Simulation summary

Within r2SCAN+rVV10, AlGaN₂ (010) [wurtzite (10-10)] grown on rhombohedral Al₂O₃ (011̄2) is found to have an ideal work of separation of 1.26 J/m2, a minimum distance across the interface d_min of 1.92 Å and an interfacial dipole shift of -0.0366 eV. Ar (111) grown on K₂S₃ (110) was studied in r2SCAN+rVV10, where its ideal work of separation equals 0.0861 J/m2, its minimum distance across the interface d_min equals 3.61 Å and its interfacial dipole shift equals -0.0539 eV. Au (111) grown on Co₂B (101) was studied in r2SCAN+rVV10, where its ideal work of separation equals 2.81 J/m2, its minimum distance across the interface d_min equals 2.27 Å and its Φ(Au) − Φ(Co₂B) equals 0.918 eV. Within r2SCAN+rVV10, ε-GaSe (0001) grown on SnO (001) is found to have an ideal work of separation of 0.197 J/m2, a minimum distance across the interface d_min of 3.90 Å and an interfacial dipole shift of -0.0207 eV. I4/mmm In(110) on P2/c ScTaO4(11-1) was studied in r2SCAN+rVV10 (remark: this method failed a lab check: work of separation), where its ideal work of separation equals 0.540 J/m2. TiTe₂ (0001) grown on BaS (100) was studied in r2SCAN+rVV10 (remark: this method failed a lab check: work of separation), where its ideal work of separation equals 0.388 J/m2. Within r2SCAN+rVV10, CsF (110) grown on RbO (001) is found to have an ideal work of separation of 0.522 J/m2, a minimum distance across the interface d_min of 2.82 Å and an interfacial dipole shift of 0.508 eV. Pd (111) grown on Co₂B (101), fit 2 was studied in r2SCAN+rVV10, where its ideal work of separation equals 4.49 J/m2, its minimum distance across the interface d_min equals 2.10 Å and its Φ(Pd) − Φ(Co₂B) equals 0.753 eV. ZnO₂H₂ (010) grown on WS₂ (0001) was studied in r2SCAN+rVV10, where its ideal work of separation equals 0.340 J/m2, its minimum distance across the interface d_min equals 2.60 Å and its interfacial dipole shift equals 0.645 eV. Within r2SCAN+rVV10, NaYS₂ (0001) grown on NaErS₂ (0001), fit 3 is found to have an ideal work of separation of 1.42 J/m2, a minimum distance across the interface d_min of 2.88 Å and an interfacial dipole shift of -0.0464 eV. Within r2SCAN+rVV10, Ti₃Al (0001) grown on VN (100) is found to have an ideal work of separation of 3.48 J/m2, a minimum distance across the interface d_min of 1.96 Å and a Φ(Ti₃Al) − Φ(VN) of 0.625 eV. P-3m1 HfS2(0001) on R-3 In6WO12(0001) was studied in r2SCAN+rVV10, where its ideal work of separation equals 0.368 J/m2, its minimum distance across the interface d_min equals 2.98 Å and its interfacial dipole shift equals -0.473 eV. Ti₂O (011̄1) grown on SrTiO₃ (110) was studied in r2SCAN+rVV10 (remark: this method failed a lab check: work of separation), where its ideal work of separation equals 2.02 J/m2. Ir (110) grown on TiSe (101̄0) was studied in r2SCAN+rVV10, where its ideal work of separation equals 3.97 J/m2, its minimum distance across the interface d_min equals 2.44 Å and its Φ(Ir) − Φ(TiSe) equals 1.10 eV. Within r2SCAN+rVV10, HfB₂ (101̄1) grown on HfN (100) is found to have an ideal work of separation of 2.61 J/m2, a minimum distance across the interface d_min of 2.32 Å and a Φ(HfB₂) − Φ(HfN) of 2.24 eV. NaYS₂ (101̄4) grown on Cu₂ZnSnS₄ (001) was studied in r2SCAN+rVV10, where its ideal work of separation equals 0.908 J/m2, its minimum distance across the interface d_min equals 2.30 Å and its interfacial dipole shift equals -0.932 eV. CsHgF₃ (110) grown on SnSe (100) [Pnma] was studied in r2SCAN+rVV10, where its ideal work of separation equals 0.589 J/m2, its minimum distance across the interface d_min equals 2.20 Å and its interfacial dipole shift equals 0.842 eV. Within r2SCAN+rVV10, TiN (100) grown on Ta (100) is found to have an ideal work of separation of 2.70 J/m2, a minimum distance across the interface d_min of 2.20 Å and a Φ(TiN) − Φ(Ta) of -1.11 eV. Within r2SCAN+rVV10, Pt (100) grown on Ti₃Al (101̄0), fit 4 is found to have an ideal work of separation of 6.33 J/m2, a minimum distance across the interface d_min of 2.46 Å and a Φ(Pt) − Φ(Ti₃Al) of 2.28 eV. Within r2SCAN+rVV10, AcH₂ (111) grown on MgCl₂ (0001) (remark: this method failed a lab check: work of separation) is found to have an ideal work of separation of 0.201 J/m2. MgCl₂ (0001) grown on AlAs (110) was studied in r2SCAN+rVV10, where its ideal work of separation equals 0.150 J/m2, its minimum distance across the interface d_min equals 3.53 Å and its interfacial dipole shift equals -0.0413 eV. cubic CdS (110) grown on Ca₃WO₆ (101̄) was studied in r2SCAN+rVV10, where its ideal work of separation equals 1.08 J/m2, its minimum distance across the interface d_min equals 2.14 Å and its interfacial dipole shift equals 0.758 eV. Within r2SCAN+rVV10, MgB₂ (101̄1) grown on CaO (100) (remark: this method failed a lab check: work of separation) is found to have an ideal work of separation of 0.745 J/m2. Within r2SCAN+rVV10, P42/mnm RuO2(101) on P63/mmc InSe(0001) (remark: this method failed a lab check: work of separation) is found to have an ideal work of separation of 0.362 J/m2.